Calculations on CoWHf (#74) (no spin) with r2SCAN yield a density of 14.82 g/cm³, a cohesive energy of 6.42 eV/atom and a states at Fermi level of 1.11 per eV per atom.

Calculations on Tl2ZnSnSe4 (I-42m) with r²SCAN+rVV10 yield a density of 7.04 g/cm³ and a cohesive energy of 3.15 eV/atom.

With r2SCAN, we obtain for αII-VO5P a density of 3.37 g/cm³, an energy above competing phases of -76 meV/atom and a cohesive energy of 5.61 eV/atom.

Calculations on CrAsO4 (#63) with r2SCAN yield a density of 4.77 g/cm³ and a cohesive energy of 4.72 eV/atom.